crystal, space group, case, method, result
rhodium (Rh), "Fm-3m, #225", "Co solute atom at the (111) surface, unreconstructed, with the B step (close-packed, with a triangular microfacet), on the vicinal (332) surface with terraces 12.3 Å wide, one Co per 8.0 Å of step, with Co as an adatom on the terrace, in an hcp hollow", RPBE on rescaled PBEsol geometries, magnetic moment of Co 2.1 μB
Ni3Si, Pm-3m, "Co migration by the vacancy mechanism, on Ni's site, paired with a vacancy of Ni", PBEsol on r²SCAN geometries, magnetic moment of Co (in the lowest state) 0 μB